Calculated properties

Mo(CO)6 adsorbed on a full inhibitor layer of trimethoxy(propyl)silane (bound by Si(nPr)(OMe)3 + H* → SiC5H13O2* + CH4O; 2.8 per nm²), less one molecule per cell, on a-SiO2 (4.1 OH/nm²) (10 Pa gas pressure, 1.45 nm² cell) was studied in transition-state theory on r2SCAN+rVV10 (remark: not checked against measurements; one patch of a glass that a learned potential made; the slab has a lower form; with estimated vibrations), where its log10 of the equilibrium fractional coverage by the intact molecule, ignoring reactions (250 °C) equals -6.3.